Calculated properties

tetragonal rutile SnO2(100) surface, thickness t = 9.5 Å by revPBE => IP 7.95 eV; vs expt.: SnO2 (P42/mnm): ionisation energy 8.6 eV
ordered In0.5Ga0.5P0.5As0.5(010) surface in Cm, thickness t = 6.1 Å by HSE06@PBE => IP 5.49 eV
Al3P2As(11-20) surface in P3m1, thickness t = 3.9 Å by DFT (PBE) => IP 5.88 eV
ordered NbAs0.5P0.5(010) surface in Imm2, thickness t = 3.4 Å by DFT (PBE) => IP 4.84 eV